First-principles data

S substituting for Ni at the Σ3 (111)[1-10] symmetric tilt grain boundary in CsCl-type NiAl, 1.76 solute atoms per nm²
functional: RPBE
remark: not checked against measurements
segregation energy from the same sort of site in bulk NiAl (negative if bound) at the most stable site: -1.31 eV